Sn5ZnP2BiAs (#38) / PBE / lowest zone-centre optic mode frequency (negative when imaginary): -60.86 cm^-1
CaCdGeP2 (#186), [11-20] axis strained by +2%, remaining dimensions unchanged / SevenNet-l3i5 (machine-learned potential) / lowest zone-centre optic mode frequency (negative when imaginary): 22.98 cm^-1